Relaxed structures from a DFT study of the reaction O-H* + TiI4 → O-TiI3* + HI (first ligand exchange) on hydroxylated anatase TiO2(001), with 4.7 terminal OH per nm²

They can include metastable forms and reference structures, such as a clean host or a free molecule. Learned potentials proposed many of the starting structures, and made any amorphous part.

A slab (H11I3O78Ti37), relaxed in r2SCAN+rVV10 with the first 63 atoms held:
129
Lattice="11.3252 0 0 0 11.3252 0 0 0 27.5" pbc="T T F"
H 8.209 0.358 6
H 1.219 0.565 6.51
H 5.074 3.08 6.616
O 7.602 0.597 6.709
H 11.316 2.146 6.725
O 0.296 0.587 6.818
O 3.492 0.589 6.821
H 3.692 1.567 6.768
H 7.426 2.144 6.76
O 11.254 3.138 6.788
O 4.137 3.077 6.883
O 7.269 3.125 6.881
O 0.017 5.879 7.621
O 3.733 5.895 7.627
O 7.56 5.909 7.598
O 11.28 9.149 7.622
O 3.805 9.166 7.598
O 7.571 9.197 7.658
Ti 11.31 4.165 8.206
Ti 3.755 10.856 8.22
Ti 7.536 10.867 8.233
Ti 3.772 4.221 8.28
Ti 7.527 4.213 8.252
Ti 11.322 10.812 8.269
Ti -0.001 7.499 8.414
Ti 3.772 7.538 8.405
Ti 7.549 7.511 8.417
O 9.453 11.131 8.65
O 5.666 11.151 8.643
O 1.91 3.917 8.657
O 9.411 4.004 8.693
O 5.644 4.198 8.778
O 5.663 7.532 8.775
O 9.434 7.519 8.785
O 1.884 7.566 8.78
O 1.871 10.9 8.752
O 3.765 3.738 10.233
O 7.541 3.722 10.218
O 11.323 3.737 10.187
O 7.551 11.246 10.197
O 11.315 11.25 10.237
O 3.781 11.277 10.204
O 3.774 7.502 10.328
O 7.546 7.479 10.333
O 11.324 7.494 10.337
Ti 1.874 3.714 10.639
Ti 9.431 3.734 10.633
Ti 5.655 11.305 10.639
Ti 9.438 11.298 10.65
Ti 5.659 3.75 10.664
Ti 1.887 7.501 10.727
Ti 5.658 7.518 10.728
Ti 9.437 7.51 10.728
Ti 1.89 11.271 10.658
O 1.876 1.839 11.058
O 5.665 1.846 11.06
O 9.434 1.844 11.06
O 1.883 5.615 11.093
O 5.657 5.632 11.125
O 9.435 5.617 11.103
O 1.894 9.389 11.119
O 5.66 9.404 11.093
O 9.427 9.398 11.096
O 5.66 11.286 12.6
O 9.441 11.297 12.644
O 1.863 3.718 12.669
O 5.664 3.718 12.697
O 9.444 3.724 12.676
O 1.916 7.504 12.683
O 5.647 7.524 12.694
O 9.411 7.512 12.679
O 1.871 11.293 12.66
Ti 1.889 9.411 13.04
Ti 5.656 9.41 13.033
Ti 9.42 9.418 13.029
Ti 5.662 1.825 13.083
Ti 1.879 1.86 13.113
Ti 9.437 1.873 13.101
Ti 1.904 5.602 13.105
Ti 5.659 5.59 13.119
Ti 9.412 5.608 13.113
O 11.32 9.342 13.418
O 3.771 9.44 13.441
O 7.541 9.41 13.431
O 3.759 1.836 13.527
O 7.565 1.818 13.519
O 0.002 5.615 13.525
O 3.775 5.597 13.539
O 7.538 5.61 13.546
O 11.311 1.796 13.561
O 5.671 1.397 14.959
O 1.898 5.905 15.043
O 9.436 5.908 15.033
O 1.876 9.413 14.99
O 9.436 9.426 14.975
O 5.655 9.481 14.99
O 1.874 1.758 15.105
O 9.427 1.784 15.127
O 5.644 5.87 15.071
Ti 11.317 9.351 15.319
Ti 7.543 9.423 15.358
Ti 3.771 9.454 15.36
Ti 3.787 1.439 15.5
Ti 7.542 1.412 15.493
Ti 11.313 1.452 15.533
Ti 11.323 6.003 15.458
Ti 3.782 6.108 15.516
Ti 7.547 6.089 15.535
O 11.318 11.099 16.014
O 11.308 7.718 16.083
O 3.774 7.783 16.112
O 7.535 7.803 16.139
O 7.614 11.075 16.144
O 3.707 11.078 16.158
O 0.008 4.65 16.651
O 4.146 2.555 16.822
O 7.113 2.536 16.872
O 7.581 5.064 16.945
H 3.949 3.525 16.99
H 7.49 4.075 17.024
O 3.726 5.054 17.011
H 6.162 2.538 17.104
O 0.019 2.19 17.312
H 3.22 5.37 17.788
H 0.273 1.493 17.94
Ti 0.238 3.996 18.328
I 1.31 6.276 19.234
I 2.048 2.544 19.664
I 9.393 3.901 19.666

A slab (H11I3O78Ti37), relaxed in r2SCAN+rVV10 with the first 63 atoms held:
129
Lattice="11.3252 0 0 0 11.3252 0 0 0 27.5" pbc="T T F"
H 8.209 0.358 6
H 1.219 0.565 6.51
H 5.074 3.08 6.616
O 7.602 0.597 6.709
H 11.316 2.146 6.725
O 0.296 0.587 6.818
O 3.492 0.589 6.821
H 3.692 1.567 6.768
H 7.426 2.144 6.76
O 11.254 3.138 6.788
O 4.137 3.077 6.883
O 7.269 3.125 6.881
O 0.017 5.879 7.621
O 3.733 5.895 7.627
O 7.56 5.909 7.598
O 11.28 9.149 7.622
O 3.805 9.166 7.598
O 7.571 9.197 7.658
Ti 11.31 4.165 8.206
Ti 3.755 10.856 8.22
Ti 7.536 10.867 8.233
Ti 3.772 4.221 8.28
Ti 7.527 4.213 8.252
Ti 11.322 10.812 8.269
Ti -0.001 7.499 8.414
Ti 3.772 7.538 8.405
Ti 7.549 7.511 8.417
O 5.666 11.151 8.643
O 1.909 3.917 8.657
O 9.411 4.004 8.693
O 9.453 11.131 8.65
O 5.644 4.198 8.778
O 5.663 7.532 8.775
O 9.434 7.519 8.785
O 1.884 7.566 8.78
O 1.871 10.9 8.752
O 3.765 3.738 10.233
O 7.541 3.722 10.218
O 11.323 3.737 10.187
O 7.551 11.246 10.197
O 11.315 11.25 10.237
O 3.781 11.277 10.204
O 3.774 7.502 10.328
O 7.546 7.479 10.333
O 11.324 7.494 10.337
Ti 1.874 3.714 10.639
Ti 9.431 3.734 10.633
Ti 5.655 11.305 10.639
Ti 9.438 11.298 10.65
Ti 5.659 3.75 10.664
Ti 1.887 7.501 10.727
Ti 5.658 7.518 10.728
Ti 9.437 7.509 10.728
Ti 1.89 11.271 10.658
O 1.876 1.839 11.058
O 5.665 1.846 11.059
O 9.434 1.844 11.06
O 1.883 5.615 11.093
O 5.657 5.631 11.125
O 9.435 5.617 11.103
O 1.894 9.389 11.119
O 5.66 9.404 11.093
O 9.427 9.398 11.096
O 5.607 11.293 12.609
O 9.482 11.292 12.621
O 1.876 3.733 12.673
O 5.631 3.723 12.679
O 9.467 3.722 12.665
O 1.884 7.513 12.67
O 5.7 7.523 12.712
O 9.386 7.51 12.707
O 1.888 11.283 12.656
Ti 1.886 9.412 13.044
Ti 5.667 9.412 13.04
Ti 9.414 9.408 13.039
Ti 5.614 1.832 13.077
Ti 9.481 1.848 13.071
Ti 1.891 1.862 13.088
Ti 1.878 5.62 13.101
Ti 5.667 5.578 13.121
Ti 9.423 5.576 13.125
O 3.774 9.401 13.446
O 11.314 9.373 13.438
O 7.543 9.553 13.444
O 0.019 1.807 13.506
O 3.751 1.834 13.517
O 7.558 1.822 13.451
O 7.539 5.566 13.532
O 11.311 5.64 13.541
O 3.78 5.66 13.525
O 5.651 1.578 14.988
O 9.467 1.684 15.02
O 1.891 5.997 15.003
O 1.877 9.375 15.006
O 5.666 9.509 15
O 9.423 9.491 14.998
O 1.876 1.704 15.067
O 5.635 5.62 15.14
O 9.435 5.637 15.119
Ti 11.311 9.384 15.341
Ti 7.556 1.605 15.356
Ti 3.774 9.421 15.359
Ti 7.539 9.534 15.373
Ti 0.02 1.417 15.5
Ti 3.777 1.43 15.528
Ti 7.553 5.926 15.528
Ti 0 6.041 15.518
Ti 3.78 6.065 15.489
O 7.547 7.649 15.599
O 7.567 11.251 16.047
O 3.861 7.747 16.098
O 11.233 7.749 16.114
O 0.006 11.08 16.094
O 3.728 11.056 16.144
O 7.488 3.222 16.259
O 3.898 2.471 16.936
O 0.282 5.008 16.933
O 3.398 4.984 16.935
O 11.291 2.461 17.026
H 6.858 3.399 16.968
H 3.755 3.458 17.015
H 0.13 4.027 17.04
H 2.462 5.009 17.203
O 7.474 5.704 17.431
H 10.849 2.146 17.821
I 7.386 9.056 18.554
Ti 7.484 6.452 18.974
I 5.405 5.669 20.247
I 9.663 5.821 20.166

A slab (H12I4O78Ti37), relaxed in r2SCAN+rVV10 with the first 63 atoms held:
131
Lattice="11.3252 0 0 0 11.3252 0 0 0 27.5" pbc="T T F"
H 8.209 0.358 6
H 1.219 0.565 6.51
H 5.074 3.08 6.616
O 7.602 0.597 6.709
H 11.316 2.146 6.725
O 0.296 0.587 6.818
O 3.492 0.589 6.821
H 3.692 1.567 6.768
H 7.426 2.144 6.76
O 11.254 3.138 6.788
O 4.137 3.077 6.883
O 7.269 3.125 6.881
O 0.017 5.879 7.621
O 3.733 5.895 7.627
O 7.56 5.909 7.598
O 11.28 9.149 7.622
O 3.805 9.166 7.598
O 7.571 9.197 7.658
Ti 11.31 4.165 8.206
Ti 3.755 10.856 8.22
Ti 7.536 10.867 8.233
Ti 3.772 4.221 8.28
Ti 7.527 4.213 8.252
Ti 11.322 10.812 8.269
Ti -0.001 7.499 8.414
Ti 3.772 7.538 8.405
Ti 7.549 7.511 8.417
O 5.666 11.151 8.643
O 1.909 3.917 8.657
O 9.411 4.004 8.693
O 9.453 11.131 8.65
O 5.644 4.198 8.778
O 5.663 7.532 8.775
O 9.434 7.519 8.785
O 1.884 7.566 8.78
O 1.871 10.9 8.752
O 3.765 3.738 10.233
O 7.541 3.722 10.218
O 11.323 3.737 10.187
O 7.551 11.246 10.197
O 11.315 11.25 10.237
O 3.781 11.277 10.204
O 3.774 7.502 10.328
O 7.546 7.479 10.333
O 11.324 7.494 10.337
Ti 1.874 3.714 10.639
Ti 9.431 3.734 10.633
Ti 5.655 11.305 10.639
Ti 9.438 11.298 10.65
Ti 5.659 3.75 10.664
Ti 1.887 7.501 10.727
Ti 5.658 7.518 10.728
Ti 9.437 7.509 10.728
Ti 1.89 11.271 10.658
O 1.876 1.839 11.058
O 5.665 1.846 11.059
O 9.434 1.844 11.06
O 1.883 5.615 11.093
O 5.657 5.631 11.125
O 9.435 5.617 11.103
O 1.894 9.389 11.119
O 5.66 9.404 11.093
O 9.427 9.398 11.096
O 5.643 11.298 12.631
O 9.444 11.294 12.634
O 1.877 3.724 12.673
O 5.678 3.731 12.689
O 9.415 3.726 12.677
O 1.886 7.5 12.682
O 5.632 7.521 12.691
O 9.458 7.51 12.688
O 1.888 11.286 12.655
Ti 1.885 9.41 13.039
Ti 5.641 9.419 13.022
Ti 9.451 9.412 13.021
Ti 5.65 1.849 13.11
Ti 1.877 1.856 13.103
Ti 9.433 1.852 13.109
Ti 1.885 5.604 13.118
Ti 5.638 5.598 13.107
Ti 9.456 5.587 13.1
O 0.002 9.388 13.429
O 3.765 9.392 13.433
O 7.545 9.414 13.392
O 3.771 1.83 13.531
O 7.546 1.818 13.527
O 11.319 1.823 13.531
O 11.309 5.616 13.545
O 7.546 5.719 13.496
O 3.782 5.615 13.551
O 1.882 5.888 15.036
O 1.883 9.367 15
O 5.661 9.429 14.969
O 9.432 9.426 14.965
O 1.882 1.672 15.061
O 5.66 1.673 15.069
O 9.431 1.678 15.07
O 5.698 5.727 15.102
O 9.395 5.715 15.094
Ti 7.545 9.422 15.284
Ti 11.319 9.366 15.349
Ti 7.548 6.073 15.416
Ti 3.771 9.367 15.352
Ti 0.004 1.404 15.529
Ti 3.76 1.405 15.527
Ti 7.546 1.437 15.518
Ti 0 6.019 15.538
Ti 3.765 6.021 15.544
O 7.551 7.73 15.995
O 7.549 11.074 16.031
O 3.827 7.741 16.126
O 11.262 7.739 16.122
O 0.002 11.053 16.084
O 3.761 11.055 16.086
O 0.045 4.975 16.928
O 3.717 4.976 16.932
O 0.016 2.409 17.046
O 3.747 2.412 17.043
O 7.544 2.326 17.113
H 0.058 3.989 17.093
H 3.703 3.99 17.093
O 7.549 5.112 17.146
H 6.762 4.865 17.7
H 8.332 4.865 17.705
H 4.141 2.053 17.862
H 10.943 2.052 17.864
Ti 7.539 2.023 18.859
I 5.649 0.146 19.183
I 9.436 0.15 19.189
I 5.674 3.877 19.664
I 9.396 3.872 19.684

A slab (H12I4O78Ti37), relaxed in r2SCAN+rVV10 with the first 63 atoms held:
131
Lattice="11.3252 0 0 0 11.3252 0 0 0 27.5" pbc="T T F"
H 8.209 0.358 6
H 1.219 0.565 6.51
H 5.074 3.08 6.616
O 7.602 0.597 6.709
H 11.316 2.146 6.725
O 0.296 0.587 6.818
O 3.492 0.589 6.821
H 3.692 1.567 6.768
H 7.426 2.144 6.76
O 11.254 3.138 6.788
O 4.137 3.077 6.883
O 7.269 3.125 6.881
O 0.017 5.879 7.621
O 3.733 5.895 7.627
O 7.56 5.909 7.598
O 11.28 9.149 7.622
O 3.805 9.166 7.598
O 7.571 9.197 7.658
Ti 11.31 4.165 8.206
Ti 3.755 10.856 8.22
Ti 7.536 10.867 8.233
Ti 3.772 4.221 8.28
Ti 7.527 4.213 8.252
Ti 11.322 10.812 8.269
Ti -0.001 7.499 8.414
Ti 3.772 7.538 8.405
Ti 7.549 7.511 8.417
O 5.666 11.151 8.643
O 1.909 3.917 8.657
O 9.411 4.004 8.693
O 9.453 11.131 8.65
O 5.644 4.198 8.778
O 5.663 7.532 8.775
O 9.434 7.519 8.785
O 1.884 7.566 8.78
O 1.871 10.9 8.752
O 3.765 3.738 10.233
O 7.541 3.722 10.218
O 11.323 3.737 10.187
O 7.551 11.246 10.197
O 11.315 11.25 10.237
O 3.781 11.277 10.204
O 3.774 7.502 10.328
O 7.546 7.479 10.333
O 11.324 7.494 10.337
Ti 1.874 3.714 10.639
Ti 9.431 3.734 10.633
Ti 5.655 11.305 10.639
Ti 9.438 11.298 10.65
Ti 5.659 3.75 10.664
Ti 1.887 7.501 10.727
Ti 5.658 7.518 10.728
Ti 9.437 7.509 10.728
Ti 1.89 11.271 10.658
O 1.876 1.839 11.058
O 5.665 1.846 11.059
O 9.434 1.844 11.06
O 1.883 5.615 11.093
O 5.657 5.631 11.125
O 9.435 5.617 11.103
O 1.894 9.389 11.119
O 5.66 9.404 11.093
O 9.427 9.398 11.096
O 1.91 11.288 12.649
O 5.654 11.296 12.618
O 9.405 11.291 12.626
O 1.859 3.724 12.667
O 5.663 3.729 12.691
O 9.451 3.724 12.678
O 1.895 7.504 12.694
O 5.657 7.524 12.697
O 9.431 7.511 12.695
Ti 1.899 9.41 13.035
Ti 5.658 9.417 13.032
Ti 9.416 9.414 13.025
Ti 5.653 1.841 13.101
Ti 1.905 1.856 13.083
Ti 9.403 1.855 13.084
Ti 1.899 5.599 13.119
Ti 5.664 5.596 13.124
Ti 9.43 5.592 13.123
O 3.774 9.439 13.438
O 7.541 9.438 13.429
O 11.321 9.43 13.411
O 11.318 1.743 13.485
O 3.759 1.841 13.523
O 7.548 1.835 13.519
O 3.776 5.622 13.548
O 11.324 5.632 13.548
O 7.553 5.635 13.553
O 5.652 1.567 15.014
O 9.454 1.688 15.044
O 1.877 9.405 14.989
O 9.435 9.442 14.972
O 5.66 9.457 14.99
O 1.849 1.749 15.055
O 9.444 5.742 15.103
O 1.887 5.798 15.079
O 5.664 5.793 15.091
Ti 11.32 9.412 15.302
Ti 11.319 1.417 15.404
Ti 7.545 9.447 15.352
Ti 3.773 9.452 15.355
Ti 7.534 1.447 15.519
Ti 3.769 1.464 15.529
Ti 11.324 6.038 15.513
Ti 3.785 6.071 15.544
Ti 7.542 6.062 15.55
O 11.283 7.731 15.994
O 11.32 11.108 16.044
O 3.794 7.755 16.067
O 7.56 7.751 16.069
O 3.719 11.076 16.132
O 7.581 11.064 16.143
O 3.818 2.529 16.898
O 7.513 2.524 16.879
O 11.304 2.545 17.019
H 0.183 3.529 17.016
H 3.82 3.511 17.088
H 7.505 3.504 17.083
O 0.11 5.108 17.117
O 3.776 5.085 17.075
O 7.523 5.079 17.082
H 10.665 2.463 17.779
H 3.395 5.427 17.905
H 7.932 5.436 17.896
Ti 0.089 5.542 18.887
I 1.807 7.611 18.995
I 9.397 7.29 19.226
I 9.589 3.589 19.661
I 1.951 3.991 19.973

A slab (H12I4O78Ti37), relaxed in r2SCAN+rVV10 with the first 63 atoms held:
131
Lattice="11.3252 0 0 0 11.3252 0 0 0 27.5" pbc="T T F"
H 8.209 0.358 6
H 1.219 0.565 6.51
H 5.074 3.08 6.616
O 7.602 0.597 6.709
H 11.316 2.146 6.725
O 0.296 0.587 6.818
O 3.492 0.589 6.821
H 3.692 1.567 6.768
H 7.426 2.144 6.76
O 11.254 3.138 6.788
O 4.137 3.077 6.883
O 7.269 3.125 6.881
O 0.017 5.879 7.621
O 3.733 5.895 7.627
O 7.56 5.909 7.598
O 11.28 9.149 7.622
O 3.805 9.166 7.598
O 7.571 9.197 7.658
Ti 11.31 4.165 8.206
Ti 3.755 10.856 8.22
Ti 7.536 10.867 8.233
Ti 3.772 4.221 8.28
Ti 7.527 4.213 8.252
Ti 11.322 10.812 8.269
Ti -0.001 7.499 8.414
Ti 3.772 7.538 8.405
Ti 7.549 7.511 8.417
O 5.666 11.151 8.643
O 1.909 3.917 8.657
O 9.411 4.004 8.693
O 9.453 11.131 8.65
O 5.644 4.198 8.778
O 5.663 7.532 8.775
O 9.434 7.519 8.785
O 1.884 7.566 8.78
O 1.871 10.9 8.752
O 3.765 3.738 10.233
O 7.541 3.722 10.218
O 11.323 3.737 10.187
O 7.551 11.246 10.197
O 11.315 11.25 10.237
O 3.781 11.277 10.204
O 3.774 7.502 10.328
O 7.546 7.479 10.333
O 11.324 7.494 10.337
Ti 1.874 3.714 10.639
Ti 9.431 3.734 10.633
Ti 5.655 11.305 10.639
Ti 9.438 11.298 10.65
Ti 5.659 3.75 10.664
Ti 1.887 7.501 10.727
Ti 5.658 7.518 10.728
Ti 9.437 7.509 10.728
Ti 1.89 11.271 10.658
O 1.876 1.839 11.058
O 5.665 1.846 11.059
O 9.434 1.844 11.06
O 1.883 5.615 11.093
O 5.657 5.631 11.125
O 9.435 5.617 11.103
O 1.894 9.389 11.119
O 5.66 9.404 11.093
O 9.427 9.398 11.096
O 1.918 11.285 12.64
O 5.678 11.301 12.627
O 9.395 11.294 12.632
O 1.861 3.711 12.669
O 5.676 3.725 12.693
O 9.442 3.72 12.676
O 1.896 7.501 12.697
O 5.638 7.527 12.689
O 9.44 7.509 12.69
Ti 1.9 9.401 13.033
Ti 5.661 9.419 13.03
Ti 9.416 9.415 13.022
Ti 1.917 1.843 13.077
Ti 5.672 1.853 13.103
Ti 9.414 1.868 13.083
Ti 1.881 5.59 13.123
Ti 5.657 5.608 13.128
Ti 9.432 5.602 13.128
O 3.777 9.432 13.435
O 7.54 9.377 13.425
O 11.323 9.415 13.397
O 11.312 1.724 13.48
O 3.785 1.825 13.521
O 7.567 1.812 13.548
O 3.76 5.595 13.55
O 11.321 5.604 13.543
O 7.546 5.627 13.553
O 1.865 1.687 15.022
O 1.88 9.456 14.984
O 5.662 9.505 14.987
O 9.433 9.466 14.96
O 5.672 1.676 15.063
O 9.473 1.803 15.118
O 1.874 5.819 15.086
O 9.444 5.814 15.079
O 5.641 5.907 15.052
Ti 7.547 9.436 15.349
Ti 11.32 9.419 15.29
Ti 11.321 1.419 15.4
Ti 3.774 9.475 15.35
Ti 3.774 1.479 15.525
Ti 7.542 1.465 15.548
Ti 3.775 6.107 15.526
Ti 7.54 6.095 15.541
Ti 11.311 6.055 15.538
O 11.286 7.765 16.008
O 11.289 11.112 16.03
O 3.771 7.794 16.069
O 7.556 7.82 16.122
O 3.745 11.108 16.138
O 7.61 11.116 16.117
O 3.665 2.551 16.907
O 7.486 2.521 17.016
H 7.378 4.099 17.044
O 3.813 5.1 17.046
O 7.455 5.089 16.954
O 0.352 2.449 17.05
H 3.766 3.536 17.062
O 11.322 5.215 17.151
H 1.25 2.654 17.373
H 8.076 2.476 17.805
H 11.03 2.623 17.812
H 3.456 5.455 17.881
Ti 0.057 5.501 18.907
I 1.797 7.538 19.008
I 9.67 3.194 19.509
I 9.373 6.997 19.61
I 1.974 3.894 19.907

A slab (H12I4O78Ti37), relaxed in r2SCAN+rVV10 with the first 63 atoms held:
131
Lattice="11.3252 0 0 0 11.3252 0 0 0 27.5" pbc="T T F"
H 8.209 0.358 6
H 1.219 0.565 6.51
H 5.074 3.08 6.616
O 7.602 0.597 6.709
H 11.316 2.146 6.725
O 0.296 0.587 6.818
O 3.492 0.589 6.821
H 3.692 1.567 6.768
H 7.426 2.144 6.76
O 11.254 3.138 6.788
O 4.137 3.077 6.883
O 7.269 3.125 6.881
O 0.017 5.879 7.621
O 3.733 5.895 7.627
O 7.56 5.909 7.598
O 11.28 9.149 7.622
O 3.805 9.166 7.598
O 7.571 9.197 7.658
Ti 11.31 4.165 8.206
Ti 3.755 10.856 8.22
Ti 7.536 10.867 8.233
Ti 3.772 4.221 8.28
Ti 7.527 4.213 8.252
Ti 11.322 10.812 8.269
Ti -0.001 7.499 8.414
Ti 3.772 7.538 8.405
Ti 7.549 7.511 8.417
O 9.453 11.131 8.65
O 5.666 11.151 8.643
O 1.91 3.917 8.657
O 9.411 4.004 8.693
O 5.644 4.198 8.778
O 5.663 7.532 8.775
O 9.434 7.519 8.785
O 1.884 7.566 8.78
O 1.871 10.9 8.752
O 3.765 3.738 10.233
O 7.541 3.722 10.218
O 11.323 3.737 10.187
O 7.551 11.246 10.197
O 11.315 11.25 10.237
O 3.781 11.277 10.204
O 3.774 7.502 10.328
O 7.546 7.479 10.333
O 11.324 7.494 10.337
Ti 1.874 3.714 10.639
Ti 9.431 3.734 10.633
Ti 5.655 11.305 10.639
Ti 9.438 11.298 10.65
Ti 5.659 3.75 10.664
Ti 1.887 7.501 10.727
Ti 5.658 7.518 10.728
Ti 9.437 7.51 10.728
Ti 1.89 11.271 10.658
O 1.876 1.839 11.058
O 5.665 1.846 11.06
O 9.434 1.844 11.06
O 1.883 5.615 11.093
O 5.657 5.632 11.125
O 9.435 5.617 11.103
O 1.894 9.389 11.119
O 5.66 9.404 11.093
O 9.427 9.398 11.096
O 5.624 11.301 12.624
O 9.47 11.291 12.623
O 1.887 3.727 12.671
O 5.616 3.726 12.668
O 9.473 3.719 12.661
O 1.884 7.512 12.677
O 5.695 7.521 12.709
O 9.399 7.507 12.708
O 1.888 11.281 12.651
Ti 1.889 9.409 13.049
Ti 5.703 9.415 13.049
Ti 9.386 9.405 13.05
Ti 5.6 1.844 13.067
Ti 9.492 1.841 13.067
Ti 1.892 1.853 13.085
Ti 1.885 5.613 13.099
Ti 5.655 5.588 13.108
Ti 9.44 5.575 13.114
O 7.546 1.817 13.441
O 3.781 9.406 13.445
O 11.31 9.38 13.445
O 7.547 9.519 13.444
O 0.019 1.789 13.493
O 3.756 1.799 13.515
O 7.54 5.561 13.504
O 11.32 5.643 13.529
O 3.779 5.668 13.516
O 9.469 1.739 15.014
O 5.649 1.81 15.032
O 1.898 5.924 15.019
O 1.883 9.41 15.011
O 5.681 9.511 15.003
O 9.415 9.52 15.018
O 1.871 1.728 15.057
O 5.632 5.604 15.124
O 9.446 5.602 15.109
Ti 7.525 1.7 15.322
Ti 3.785 9.442 15.342
Ti 11.305 9.401 15.331
Ti 0.008 1.435 15.499
Ti 3.759 1.476 15.544
Ti 7.548 5.907 15.458
Ti 0.006 6.033 15.51
Ti 3.787 6.065 15.493
O 7.581 7.604 15.521
Ti 7.541 9.557 15.47
O 7.555 0.011 15.96
O 11.247 7.748 16.07
O 3.847 7.753 16.06
O 0.019 11.106 16.091
O 3.764 11.096 16.111
O 7.702 3.425 16.173
H 8.608 3.483 16.516
O 3.782 2.469 16.99
O 11.25 2.48 17.026
O 0.211 5.04 16.966
O 3.476 5.033 16.994
H 3.74 3.462 17.073
H 0.101 4.057 17.083
H 2.563 5.092 17.322
O 7.415 5.722 17.481
H 7.238 4.762 17.557
H 11.234 2.084 17.904
I 7.254 9.046 18.251
Ti 8.126 6.372 19.167
I 10.43 7.422 19.608
I 8.876 3.868 19.674
I 6.51 6.631 21.131

A slab (H11I3O78Ti37), relaxed in r2SCAN+rVV10 with the first 63 atoms held:
129
Lattice="11.3252 0 0 0 11.3252 0 0 0 27.5" pbc="T T F"
H 8.209 0.358 6
H 1.219 0.565 6.51
H 5.074 3.08 6.616
O 7.602 0.597 6.709
H 11.316 2.146 6.725
O 0.296 0.587 6.818
O 3.492 0.589 6.821
H 3.692 1.567 6.768
H 7.426 2.144 6.76
O 11.254 3.138 6.788
O 4.137 3.077 6.883
O 7.269 3.125 6.881
O 0.017 5.879 7.621
O 3.733 5.895 7.627
O 7.56 5.909 7.598
O 11.28 9.149 7.622
O 3.805 9.166 7.598
O 7.571 9.197 7.658
Ti 11.31 4.165 8.206
Ti 3.755 10.856 8.22
Ti 7.536 10.867 8.233
Ti 3.772 4.221 8.28
Ti 7.527 4.213 8.252
Ti 11.322 10.812 8.269
Ti -0.001 7.499 8.414
Ti 3.772 7.538 8.405
Ti 7.549 7.511 8.417
O 5.666 11.151 8.643
O 1.909 3.917 8.657
O 9.411 4.004 8.693
O 9.453 11.131 8.65
O 5.644 4.198 8.778
O 5.663 7.532 8.775
O 9.434 7.519 8.785
O 1.884 7.566 8.78
O 1.871 10.9 8.752
O 3.765 3.738 10.233
O 7.541 3.722 10.218
O 11.323 3.737 10.187
O 7.551 11.246 10.197
O 11.315 11.25 10.237
O 3.781 11.277 10.204
O 3.774 7.502 10.328
O 7.546 7.479 10.333
O 11.324 7.494 10.337
Ti 1.874 3.714 10.639
Ti 9.431 3.734 10.633
Ti 5.655 11.305 10.639
Ti 9.438 11.298 10.65
Ti 5.659 3.75 10.664
Ti 1.887 7.501 10.727
Ti 5.658 7.518 10.728
Ti 9.437 7.509 10.728
Ti 1.89 11.271 10.658
O 1.876 1.839 11.058
O 5.665 1.846 11.059
O 9.434 1.844 11.06
O 1.883 5.615 11.093
O 5.657 5.631 11.125
O 9.435 5.617 11.103
O 1.894 9.389 11.119
O 5.66 9.404 11.093
O 9.427 9.398 11.096
O 5.66 11.287 12.6
O 9.443 11.297 12.643
O 1.864 3.717 12.669
O 5.666 3.718 12.696
O 9.445 3.724 12.677
O 1.918 7.504 12.683
O 5.647 7.524 12.694
O 9.411 7.512 12.679
O 1.872 11.293 12.66
Ti 1.892 9.412 13.039
Ti 5.658 9.409 13.032
Ti 9.422 9.419 13.028
Ti 5.661 1.824 13.083
Ti 1.878 1.861 13.113
Ti 9.436 1.874 13.101
Ti 1.907 5.603 13.104
Ti 5.661 5.589 13.119
Ti 9.413 5.609 13.112
O 11.321 9.342 13.416
O 3.772 9.44 13.441
O 7.542 9.411 13.43
O 3.759 1.837 13.528
O 7.565 1.819 13.519
O 0.003 5.615 13.525
O 3.777 5.597 13.537
O 7.539 5.608 13.546
O 11.313 1.794 13.56
O 5.672 1.396 14.959
O 1.901 5.904 15.042
O 9.437 5.906 15.033
O 1.877 9.412 14.991
O 9.438 9.425 14.974
O 5.657 9.483 14.99
O 1.874 1.758 15.106
O 9.428 1.784 15.126
O 5.645 5.866 15.071
Ti 11.318 9.348 15.317
Ti 7.544 9.423 15.357
Ti 3.772 9.455 15.36
Ti 3.788 1.44 15.499
Ti 7.543 1.412 15.491
Ti 11.315 1.451 15.534
Ti 0 5.998 15.457
Ti 3.784 6.108 15.515
Ti 7.548 6.089 15.535
O 11.319 11.098 16.011
O 11.308 7.715 16.08
O 3.777 7.783 16.112
O 7.535 7.802 16.138
O 7.617 11.075 16.144
O 3.707 11.079 16.158
O 0.009 4.635 16.639
O 4.145 2.556 16.822
O 7.115 2.536 16.871
O 7.584 5.065 16.945
H 3.949 3.527 16.988
H 7.494 4.076 17.024
O 3.728 5.055 17.01
H 6.164 2.542 17.101
O 0.015 2.182 17.317
H 3.218 5.371 17.785
H 0.252 1.48 17.946
Ti 0.237 3.995 18.322
I 1.292 6.292 19.21
I 2.055 2.566 19.662
I 9.395 3.893 19.665
